Calculated properties

Lu₂GeTe (10-17) surface (space group R-3m) by r2SCAN+rVV10 -> work function Φ 4.33 eV
TbTa₂Os₂ (101) surface (space group I4/mmm) by DFT-r2SCAN -> work function Φ 3.36 eV
Ti₄Rh₃ (11-20) surface (space group R-3) by DFT-r2SCAN -> work function Φ 3.94 eV
HfNb₂Re (010) surface (space group Immm) by DFT-r2SCAN -> work function Φ 4.55 eV
Mn₁₃Fe₂ (100) surface (space group P-1) by DFT-r2SCAN -> work function Φ 3.91 eV
Zr₃N₂ (011) surface (space group Immm) by r2SCAN+rVV10 -> work function Φ 3.46 eV
MnFeB (10-2) surface (space group C2/m) by DFT-r2SCAN -> work function Φ 4.71 eV
Co₃Sn₂ (10-11) surface (space group R-3m) by DFT-r2SCAN -> work function Φ 4.45 eV
Ta₂Mo₅ (21-37) surface (space group R-3m) by DFT-r2SCAN -> work function Φ 3.98 eV
Y₃Ni₂Ga₉ (123) surface (space group Immm), spin polarization neglected by DFT-r2SCAN -> work function Φ 4.11 eV
TmWC₂ (101) surface (space group Pnma) by DFT-r2SCAN -> work function Φ 2.82 eV
ScPtSi2 (space group Pnma), (113) surface by DFT-r2SCAN -> work function Φ 4.34 eV
alpha-molybdenum digermanide (001) surface by DFT-r2SCAN -> work function Φ 4.73 eV
CuPdS2 (space group Pmna), (010) surface by DFT-r2SCAN -> work function Φ 5.82 eV
Tb₃InC (110) surface (space group Pm-3m) by DFT-r2SCAN -> work function Φ 2.30 eV
Pd₁₃Al₂ (1-21) surface (space group P-1) by DFT-r2SCAN -> work function Φ 5.04 eV
Y₂In (101) surface (space group Pnma) by DFT-r2SCAN -> work function Φ 3.40 eV
Zr₂Mn₃Ni (01-15) surface (space group R-3m) by DFT-r2SCAN -> work function Φ 3.79 eV
Sc₂AgSi₂ (100) surface (space group P4/mbm) by DFT-r2SCAN -> work function Φ 3.27 eV
Nb5Ge3C (space group P63/mcm), (21-30) surface by DFT-r2SCAN -> work function Φ 4.55 eV
Zr₄AsTe₅ (100) surface (space group C2/m) by r2SCAN+rVV10 -> work function Φ 4.64 eV
NiAs-type palladium monotelluride (10-11) surface by DFT-PBEsol -> work function Φ 4.69 eV
Pd₃Se (112) surface (space group Cmcm) by DFT-r2SCAN -> work function Φ 5.09 eV
GaGeO2 (space group R-3m), (0001) surface by DFT-r2SCAN -> work function Φ 4.69 eV